Computed values

r²SCAN+rVV10 shifted to the HSE06 gap run on C13H3BBr6F2N2S in P-1 finished: n(0) = 2.04, high-frequency relative permittivity = 4.16, static electronic birefringence = 0.624, refractive-index anisotropy at 589 nm = 3.772, E_onset (direct absorption, α = 1/μm) = 1.94 eV, calculated absorption onset energy minus bandgap = 0.05 eV
r²SCAN shifted to the HSE06 gap run on CrCsO4Tl in P2_1/m finished: n(0) = 2.04, high-frequency relative permittivity = 4.17, real part of the complex refractive index at 589 nm = 2.13, static electronic birefringence = 0.099, refractive-index anisotropy at 589 nm = 0.133, reciprocal dispersive power = 15
r²SCAN+rVV10 shifted to the HSE06 gap run on AuFr3S2 in R-3c finished: n(0) = 2.01, high-frequency relative permittivity = 4.02, real part of the complex refractive index at 589 nm = 2.10, static electronic birefringence = 0.211, refractive-index anisotropy at 589 nm = 0.258, E_onset (direct absorption, α = 1/μm) = 3.34 eV
r²SCAN shifted to the HSE06 gap run on KNa3Pa2S6 in C2/m finished: n(0) = 2.13, high-frequency relative permittivity = 4.52, real part of the complex refractive index at 589 nm = 2.34, static electronic birefringence = 0.146, refractive-index anisotropy at 589 nm = 0.330, E_onset (direct absorption, α = 1/μm) = 2.12 eV
r²SCAN+rVV10 shifted to the HSE06 gap run on Br9CaCs3Sn2 in P-3m1 finished: n(0) = 2.02, high-frequency relative permittivity = 4.08, real part of the complex refractive index at 589 nm = 2.17, static electronic birefringence = 0.004, refractive-index anisotropy at 589 nm = 0.005, E_onset (direct absorption, α = 1/μm) = 2.73 eV
r²SCAN+rVV10 shifted to the HSE06 gap run on Br9C2Pr5 in P2_1/c finished: n(0) = 2.28, high-frequency relative permittivity = 5.21, real part of the complex refractive index at 589 nm = 2.66, static electronic birefringence = 0.185, refractive-index anisotropy at 589 nm = 0.478, E_onset (direct absorption, α = 1/μm) = 2.16 eV
r²SCAN+rVV10 shifted to the HSE06 gap run on C15H10ClFO2S in P-1 finished: n(0) = 1.90, high-frequency relative permittivity = 3.61, real part of the complex refractive index at 589 nm = 2.00, static electronic birefringence = 0.596, refractive-index anisotropy at 589 nm = 0.765, reciprocal dispersive power = 10
r²SCAN shifted to the HSE06 gap run on BaLiO5Pu in C2/c finished: n(0) = 2.07, high-frequency relative permittivity = 4.28, real part of the complex refractive index at 589 nm = 2.17, static electronic birefringence = 0.070, refractive-index anisotropy at 589 nm = 0.051, reciprocal dispersive power = 13
r²SCAN+rVV10 shifted to the HSE06 gap run on BaSm2Te4 in Pnma finished: n(0) = 2.78, high-frequency relative permittivity = 7.73, real part of the complex refractive index at 589 nm = 3.28, static electronic birefringence = 0.073, refractive-index anisotropy at 589 nm = 0.210, E_onset (direct absorption, α = 1/μm) = 2.01 eV
r²SCAN shifted to the HSE06 gap run on AlCsMo2O8 in P-3m1 finished: n(0) = 1.81, high-frequency relative permittivity = 3.26, real part of the complex refractive index at 589 nm = 1.84, static electronic birefringence = 0.030, refractive-index anisotropy at 589 nm = 0.031, reciprocal dispersive power = 31
r²SCAN+rVV10 shifted to the HSE06 gap run on CsBaPSe4 in P21/m finished: n(0) = 2.21, high-frequency relative permittivity = 4.87, real part of the complex refractive index at 589 nm = 2.33, static electronic birefringence = 0.070, refractive-index anisotropy at 589 nm = 0.119, E_onset (direct absorption, α = 1/μm) = 2.70 eV
r²SCAN shifted to the HSE06 gap run on Na2LiVS4 in Pmn21 finished: n(0) = 2.30, high-frequency relative permittivity = 5.27, real part of the complex refractive index at 589 nm = 2.62, static electronic birefringence = 0.019, refractive-index anisotropy at 589 nm = 0.021, E_onset (direct absorption, α = 1/μm) = 2.43 eV
r²SCAN shifted to the HSE06 gap run on FOSc in Pnma finished: n(0) = 1.83, high-frequency relative permittivity = 3.35, real part of the complex refractive index at 589 nm = 1.85, static electronic birefringence = 0.051, refractive-index anisotropy at 589 nm = 0.055, reciprocal dispersive power = 50
r²SCAN+U+rVV10 shifted to the HSE06 gap run on Rb2MnI2Cl4 in I4/mmm finished: n(0) = 2.40, high-frequency relative permittivity = 5.75, real part of the complex refractive index at 589 nm = 2.54, static electronic birefringence = 0.507, refractive-index anisotropy at 589 nm = 1.026, E_onset (direct absorption, α = 1/μm) = 1.32 eV
r²SCAN+U shifted to the HSE06 gap run on Br2Cl4In2U in C2/m finished: n(0) = 1.90, high-frequency relative permittivity = 3.60, real part of the complex refractive index at 589 nm = 1.96, static electronic birefringence = 0.101, refractive-index anisotropy at 589 nm = 0.124, reciprocal dispersive power = 20
r²SCAN shifted to the HSE06 gap run on NaHgGaF6 in P-31c finished: n(0) = 1.51, high-frequency relative permittivity = 2.27, real part of the complex refractive index at 589 nm = 1.52, static electronic birefringence = 0.044, refractive-index anisotropy at 589 nm = 0.047, reciprocal dispersive power = 57
r²SCAN+U shifted to the HSE06 gap run on Ag2F8FeRb in P-1 finished: n(0) = 1.67, high-frequency relative permittivity = 2.79, real part of the complex refractive index at 589 nm = 1.73, static electronic birefringence = 0.235, refractive-index anisotropy at 589 nm = 0.290, reciprocal dispersive power = 12
r²SCAN shifted to the HSE06 gap+SOC run on AcIO in P4/nmm finished: n(0) = 2.08, high-frequency relative permittivity = 4.34, real part of the complex refractive index at 589 nm = 2.14, static electronic birefringence = 0.055, refractive-index anisotropy at 589 nm = 0.060, reciprocal dispersive power = 28
r²SCAN shifted to the HSE06 gap run on F7K2Ta in Pnma finished: n(0) = 1.46, high-frequency relative permittivity = 2.12, real part of the complex refractive index at 589 nm = 1.47, static electronic birefringence = 0.018, refractive-index anisotropy at 589 nm = 0.019, reciprocal dispersive power = 82 [measured: F7K2Ta (P21/c): refractive index = 1.414 (single crystal, at 589 nm, least principal value)]
r²SCAN+rVV10 shifted to the HSE06 gap run on C7H2BrF4NO in P-1 finished: n(0) = 1.85, high-frequency relative permittivity = 3.43, real part of the complex refractive index at 589 nm = 1.94, static electronic birefringence = 0.719, refractive-index anisotropy at 589 nm = 0.876, E_onset (direct absorption, α = 1/μm) = 3.81 eV
r²SCAN shifted to the HSE06 gap run on Na3OS3V in Cmc2_1 finished: n(0) = 2.12, high-frequency relative permittivity = 4.51, real part of the complex refractive index at 589 nm = 2.30, static electronic birefringence = 0.274, refractive-index anisotropy at 589 nm = 0.409, reciprocal dispersive power = 6.6
r²SCAN+U shifted to the HSE06 gap run on monoclinic CuMnO2 finished: n(0) = 2.52, high-frequency relative permittivity = 6.37, real part of the complex refractive index at 589 nm = 2.89, static electronic birefringence = 0.493, refractive-index anisotropy at 589 nm = 0.755, E_onset (direct absorption, α = 1/μm) = 2.35 eV
r²SCAN+rVV10 shifted to the HSE06 gap run on CoSc7I12 in R-3 finished: n(0) = 2.77, high-frequency relative permittivity = 7.69, real part of the complex refractive index at 589 nm = 2.35, static electronic birefringence = 0.445, refractive-index anisotropy at 589 nm = 0.503, E_onset (direct absorption, α = 1/μm) = 0.81 eV
r²SCAN+rVV10 shifted to the HSE06 gap run on C14H16CdCl4N2 in P21/c finished: n(0) = 1.81, high-frequency relative permittivity = 3.29, real part of the complex refractive index at 589 nm = 1.90, static electronic birefringence = 0.346, refractive-index anisotropy at 589 nm = 0.491, reciprocal dispersive power = 10